Computed values

Within GGA-PBEsol, tetragonal CuAg$_{2}$AsSe$_{4}$ (I$\bar{4}$, tetragonal) is found to have an incompressibility of 62 GPa.
Within GGA-PBEsol, rhombohedral ordered Mg$_{0.2}$Cd$_{0.6}$Hg$_{0.2}$S (R3m, rhombohedral) is found to have an incompressibility of 60 GPa.
AgAlTe2 (P42/m) was studied in GGA-PBEsol, where its incompressibility equals 10 GPa.
tetragonal RhW$_{4}$ (I4/mmm, tetragonal) was studied in GGA-PBEsol, where its incompressibility equals 304 GPa.